Pb<sub>4</sub>Cd<sub>2</sub>Se<sub>5</sub>Te in P-3m1, trigonal by r²SCAN -> elastic stiffness constant C<sub>13</sub> 40.77 GPa, elastic stiffness constant C<sub>33</sub> 81.74 GPa, elastic stiffness constant C<sub>44</sub> 31.41 GPa, Poisson's ratio (Hill) 0.300, isotropic aggregate V<sub>P</sub> 3.365 km/s, polycrystalline shear wave velocity 1.799 km/s
UNiSb<sub>2</sub> in P4/nmm, tetragonal by PET-OMat-S (machine-learned potential) (remark: not the ground state) -> frequency of the lowest Γ-point optical mode (negative values denote imaginary frequencies) 22.05 cm-1
Cu<sub>2</sub>HgGeSe<sub>2</sub>Te<sub>2</sub> in C2, monoclinic by MACE-MPA-0 (machine-learned potential) -> B<sub>0</sub> 45 GPa
Sc<sub>3</sub>S<sub>4</sub> in I-43d, cubic by MACE-MPA-0 (machine-learned potential) -> isotropic aggregate V<sub>P</sub> 5.778 km/s, polycrystalline shear wave velocity 2.653 km/s, elastic Debye temperature θ<sub>D</sub> 340.5 K
CeAuGe in P63mc by LDA -> total magnetic moment per atom 0.32 Bohr magnetons per atom
Rh<sub>5</sub>Cu<sub>4</sub> in I4/mmm, tetragonal, with the lattice vectors of Rh<sub>5</sub>Pt<sub>4</sub> by PBEsol -> total magnetic moment per atom 0.27 Bohr magnetons per atom
CrCo<sub>2</sub>Ge in Fm-3m, cubic, (110) biaxial strain, ε = -4.5% by MVS -> total magnetic moment per atom 1.01 Bohr magnetons per atom
Al<sub>2</sub>O in I4<sub>1</sub>/amd, tetragonal, with the lattice vectors of Sc<sub>2</sub>O by OFR2 -> DOS near E<sub>F</sub> (about ±0.2 eV) 0.303 states/eV per atom
Al<sub>6</sub>Te<sub>2</sub>S in C2/m, monoclinic by PET-OMat-S (machine-learned potential) (remark: without LO-TO splitting) -> maximum zone-center phonon frequency (no LO-TO splitting) 339 cm-1
Ga<sub>2</sub>InPAs<sub>2</sub> in P3m1, trigonal, (0001) biaxial strain, ε = +1.5% by PET-OMAD-S (machine-learned potential) -> energy difference ΔE with respect to the unstrained lattice 4.413 meV atom⁻¹, average in-plane stress (tensile positive) 1.949 GPa
beta-Zn2V2O7 in C2/m by HSE06 -> calculated smallest direct gap 4.175 eV, hole effective mass (harmonic mean over directions) 1.895 m₀
CoNi<sub>3</sub>GeSi<sub>3</sub> in R3, rhombohedral, (0001) biaxial strain, ε = -3% by PBEsol -> mean atomic volume 11.0 Å³/atom
ScCo2C in P6222, at 5 GPa by PET-MAD-S 1.6 (machine-learned potential) -> mean atomic volume 10.9 Å³/atom
NaFe2BiO6 in R3, spins ferromagnetic by LDA -> total magnetic moment per atom 0.66 Bohr magnetons per atom
BeCu<sub>2</sub>GeS<sub>4</sub> in I-4, tetragonal, (001) biaxial strain, ε = -1.5% by HSE06 -> strain component in the direction normal to (001) 1.589 %
GeSb<sub>4</sub>STe<sub>6</sub> in P-3m1, trigonal by SCAN+rVV10 (remark: doubtful: the gap is so narrow that the bands may be crossed or inverted) -> calculated energy gap 0.12 eV